Simulation summary

compound & case & functional & remark & Bader charge on Co in the ground state [e] & final-state Bader charge of Co, including the core-hole charge [e] \\
\hline
pristine CoSi$_{2}$(111) terminated by a complete Si–Co–Si triple layer & surface Co atom (bonded to 7 Si, and to Mo of the adsorbate; 0.5 Å below the adsorbate-free surface's top heavy atom) beside intact adsorbed MoO2Cl2, θ = 0.91 nm⁻² & r²SCAN on r²SCAN+rVV10 geometries & partly dissociated, with a bond stretched by over 18% & -0.69 & -0.50 \\